{"compound": "non-crystalline Ga-Zn oxide of metal composition Ga:Zn = 1:5", "system": "O atom (bonded to 4 Zn; 2.58 Å from the defect) at an O vacancy (charge +2; the missing O was bonded to 1 Ga and 3 Zn; nearest metals Zn at 2.2 Å, Zn at 2.4 Å, Zn at 2.8 Å, Ga at 2.9 Å and Ga at 3.1 Å)", "method": "LAK on r2SCAN geometries", "remark": "such values missed their lab check; a learned potential made the glass; includes a lasting rearrangement of the glass", "electric quadrupole coupling constant C_Q of the O-17 nucleus [MHz]": -2.54}
{"compound": "non-crystalline In-Zn oxide of metal composition In:Zn = 1:3", "system": "O atom (bonded to 1 In and 3 Zn; 2.79 Å from the defect) at interstitial H (charge +1; as a hydroxyl; nearest metals Zn at 2.3 Å, Zn at 2.5 Å, In at 2.6 Å, In at 2.9 Å and Zn at 2.9 Å)", "method": "r2SCAN", "remark": "such values missed their lab check; a learned potential made the glass; includes a lasting rearrangement of the glass", "electric quadrupole coupling constant C_Q of the O-17 nucleus [MHz]": 2.26, "electric field gradient asymmetry parameter": 0.53}
{"compound": "non-crystalline In-Zn oxide of metal composition In:Zn = 1:2", "system": "O atom (bonded to 1 In and 3 Zn; 2.74 Å from the defect) at interstitial H (charge -1; as H on metal; nearest metals Zn at 1.6 Å, In at 1.8 Å, Zn at 2.4 Å, Zn at 2.9 Å and Zn at 3.1 Å)", "method": "HSE06 on r2SCAN geometries", "remark": "such values missed their lab check; a learned potential made the glass; usually not the lowest form at this charge", "electric quadrupole coupling constant C_Q of the O-17 nucleus [MHz]": -1.09}
{"compound": "non-crystalline In-Zn oxide of metal composition In:Zn = 1:5", "system": "O atom (bonded to 1 In and 3 Zn; 2.22 Å from the defect) at an O vacancy (charge 0; the missing O was bonded to 4 Zn; nearest metals Zn at 1.6 Å, Zn at 1.7 Å, Zn at 1.8 Å, Zn at 2.0 Å and Zn at 3.4 Å)", "method": "r2SCAN", "remark": "such values missed their lab check; a learned potential made the glass", "electric quadrupole coupling constant C_Q of the O-17 nucleus [MHz]": 1.82, "electric field gradient asymmetry parameter": 0.50}
{"compound": "non-crystalline In-Ga oxide of metal composition In:Ga = 1:2", "system": "O atom (bonded to 3 Ga; 2.46 Å from the defect) at an O vacancy (charge +2; the missing O was bonded to 3 Ga; nearest metals Ga at 1.9 Å, Ga at 2.2 Å, Ga at 2.6 Å, In at 2.8 Å and Ga at 3.1 Å)", "method": "HSE06 on r2SCAN geometries", "remark": "such values missed their lab check; a learned potential made the glass; includes a lasting rearrangement of the glass", "electric quadrupole coupling constant C_Q of the O-17 nucleus [MHz]": 6.49}
{"compound": "amorphous In-Ga-Zn oxide (In:Ga:Zn = 2:1:3)", "system": "O atom (bonded to 1 In and 3 Zn; to 1 In and 2 Zn without the defect; 2.99 Å from the defect) at an O vacancy holding two H (charge +2; as one H on metal and a hydroxyl; the missing O was bonded to 1 Ga and 3 Zn; nearest metals Zn at 1.9 Å, Zn at 2.0 Å, Zn at 2.3 Å, Ga at 3.1 Å and Zn at 3.4 Å)", "method": "LAK on r2SCAN geometries", "remark": "such values missed their lab check; a learned potential made the glass", "electric quadrupole coupling constant C_Q of the O-17 nucleus [MHz]": 3.50}
{"compound": "non-crystalline Ga-Zn oxide of metal composition Ga:Zn = 2:1", "system": "O atom (bonded to 3 Ga; 3.55 Å from the defect) at interstitial H (charge -1; as H on metal; nearest metals Ga at 1.5 Å, Ga at 3.3 Å, Zn at 3.3 Å, Ga at 3.3 Å and Ga at 3.4 Å)", "method": "LAK on r2SCAN geometries", "remark": "such values missed their lab check; a learned potential made the glass; usually not the lowest form at this charge; includes a lasting rearrangement of the glass; the sign means little, as η is near 1", "electric quadrupole coupling constant C_Q of the O-17 nucleus [MHz]": 4.41}
{"compound": "amorphous In-Ga oxide (In:Ga = 1:1)", "system": "O atom (bonded to 1 In and 2 Ga; 2.48 Å from the defect) at interstitial H (charge +1; as a hydroxyl; nearest metals Ga at 2.4 Å, Ga at 2.5 Å, Ga at 2.5 Å, Ga at 2.6 Å and In at 3.2 Å)", "method": "HSE06 on r2SCAN geometries", "remark": "such values missed their lab check; a learned potential made the glass", "electric quadrupole coupling constant C_Q of the O-17 nucleus [MHz]": 5.49}
{"compound": "a-InGaZnO (In:Ga:Zn = 3:1:1)", "system": "O atom (bonded to 4 In; 3.36 Å from the defect) at interstitial H (charge -1; as H on metal; nearest metals In at 1.8 Å, In at 1.9 Å, In at 3.1 Å, In at 3.3 Å and Ga at 3.4 Å)", "method": "HSE06 on r2SCAN geometries", "remark": "such values missed their lab check; a learned potential made the glass; usually not the lowest form at this charge", "electric quadrupole coupling constant C_Q of the O-17 nucleus [MHz]": 2.95}
{"compound": "amorphous In-Ga-Zn oxide (In:Ga:Zn = 2:3:1)", "system": "O atom (bonded to 1 In and 2 Ga; 3.10 Å from the defect) at an O vacancy with one H 2.1 Å away (charge -1; as H on metal; the missing O was bonded to 1 In and 2 Ga; the metals nearest to the vacant site are Ga at 1.6 Å, Ga at 1.6 Å, In at 2.3 Å, Ga at 3.5 Å and Ga at 3.8 Å)", "method": "r2SCAN", "remark": "such values missed their lab check; a learned potential made the glass; metals trap two of the electrons, and in HSE06 such forms are almost never as stable as charge +1", "electric quadrupole coupling constant C_Q of the O-17 nucleus [MHz]": 5.74, "electric field gradient asymmetry parameter": 0.54}
{"compound": "non-crystalline In-Ga oxide of metal composition In:Ga = 2:1", "system": "O atom (bonded to 3 In at 2.00 to 2.13 Å), defect-free, quenched sample 7", "method": "LAK on r2SCAN geometries", "remark": "such values missed their lab check; a learned potential made the glass", "electric quadrupole coupling constant C_Q of the O-17 nucleus [MHz]": 4.28}
{"compound": "non-crystalline Ga-Zn oxide of metal composition Ga:Zn = 1:1", "system": "O atom (bonded to 1 Ga and 3 Zn; 3.19 Å from the defect) at interstitial H (charge +1; as a hydroxyl; nearest metals Zn at 2.4 Å, Zn at 2.5 Å, Zn at 2.5 Å, Ga at 3.0 Å and Zn at 3.0 Å)", "method": "r2SCAN", "remark": "such values missed their lab check; a learned potential made the glass", "electric quadrupole coupling constant C_Q of the O-17 nucleus [MHz]": 1.44, "electric field gradient asymmetry parameter": 0.76}